Simulation summary

When a polar o-phase (Pca21) Hf0.5Zr0.5O2 (111) film with 6 layers of metal ions and vacuum on both sides (polar axis c, Hf and Zr in alternate planes, with 1 × (OH⁻ added on the positive face and H⁺ added on the negative face), doped with 1 Ti for Hf per 45 Å² cell, dopants in the outermost cation layer at the polarization's positive face) is calculated with PBEsol on r2SCAN+rVV10 geometries (remark: not checked against measurements; sensitive to the arrangement of H), the dopant-induced shift in the vacuum-level step ΔE_vac (P+ surface minus P− surface) is 0.09 eV.

We ran PBEsol on r2SCAN+rVV10 geometries on a polar o-phase (Pca21) ZrO2 (111) film with 6 layers of metal ions and vacuum on both sides (polar axis c, with 1 × (OH⁻ added on the positive face and H⁺ added on the negative face), doped with 1 Ge for Zr per 46 Å² cell, dopants in the outermost cation layer at the polarization's negative face) (remark: not checked against measurements; includes a lasting rearrangement of the host; sensitive to the arrangement of H) and found that its dopant-induced shift in the vacuum-level step ΔE_vac (P+ surface minus P− surface) is -0.19 eV.

When an isolated slab with 6 metal-atom layers built from bulk P21/c Hf0.5Zr0.5O2 in the (-111) orientation (Hf and Zr in alternate planes, with 2 H2O taken up on each face, doped with 1 Ge for Hf per 44 Å² cell, dopants in the middle layers) is calculated with r2SCAN on r2SCAN+rVV10 geometries (remark: not checked against measurements; sensitive to the arrangement of H; its sign can depend on which middle layer the dopants took), the doping-induced change in the vacuum-level step (face with the higher undoped vacuum level minus face with the lower) is 0.02 eV.

When a free-standing (101) film of 6 cation layers cut from tetragonal (P42/nmc) Hf0.5Zr0.5O2 (indexed on a 3.6 × 3.6 × 5.2 Å cell, Hf and Zr in alternate planes, with 2 H2O taken up on each face, doped with 1 Si for Hf per 45 Å² cell, dopants in the outermost cation layer at the face with the higher vacuum level before doping) is calculated with r2SCAN on r2SCAN+rVV10 geometries (remark: not checked against measurements; sensitive to the arrangement of H), the doping-induced change in the vacuum-level step (face with the higher undoped vacuum level minus face with the lower) is -0.21 eV.

We ran LDA on r2SCAN+rVV10 geometries on an unsupported (101) nanosheet comprising 6 cationic layers of t-Hf0.5Zr0.5O2 (P42/nmc) (indexed on a 3.6 × 3.6 × 5.2 Å cell, Hf and Zr in alternate planes, with 2 H2O taken up on each face, doped with 2 N for O and 1 O vacancy per 45 Å² cell, dopants in the second cation layer at the face with the higher vacuum level before doping) (remark: not checked against measurements; includes a lasting rearrangement of the host; sensitive to the arrangement of H) and found that its doping-induced change in the vacuum-level step (face with the higher undoped vacuum level minus face with the lower) is -0.98 eV.